DFT results

[DD-PBE0 on HSE06 geometries] GaAs (gallium monoarsenide), Ga_As-Ga_As pair, charge 0, spin 1, about Cs symmetry, nucleus: As with 4 Ga at 2.45 to 2.48 Å, 3.92 Å from the atom with the most spin, mean of 2 alike (remark: the ground state is unsure): CQ(⁷⁵As) = 9.83 MHz, N↑ − N↓ in the atom's Voronoi cell = 0.038 electrons
[r2SCAN on HSE06 geometries] monoclinic hafnium(IV) oxide, Sn_Hf-Sn_Hf pair, charge -1, spin 1/2, about C1 symmetry, nucleus: O with 2 Hf at 2.02 to 2.10 Å and 1 Sn at 2.09 Å, 2.09 Å from the atom with the most spin (remark: this charge is never the stable one; in a test radical the isotropic part was over 25% off the all-electron value): Fermi contact hyperfine coupling a_iso of ¹⁷O = -64.6 MHz, anisotropic ¹⁷O hyperfine coupling constant b (A∥ = a + 2b) = -8.56 MHz
[RPBE on rescaled rev-vdW-DF2 geometries] Sc in place of one Ti atom 4.5 Å below the Ti(0001) surface (remark: the same calculation in rev-vdW-DF2 missed its lab check on pure metals; magnetic, but relaxed without spin): substitution energy of Sc for Ti relative to bulk Sc and bulk Ti = 0.24 eV
[ωB97X-D3(BJ)] the gas-phase ligand exchange SiH(CH3)3 + Si(CH3)3(N(CH3)2) → SiH(CH3)2(N(CH3)2) + Si(CH3)4: length of the new silicon–nitrogen bond in the first reaction product = 1.73 Å, BO_Mayer(Si–N) of the new bond in product 1 = 1.09, Hirshfeld partial charge on the Si atom of the first product = 0.39 e, newly formed Si–C bond distance in product 2 = 1.88 Å, BO_Mayer(Si–C) of the new bond in product 2 = 1.12, Hirshfeld charge of the silicon atom in the second product = 0.39 e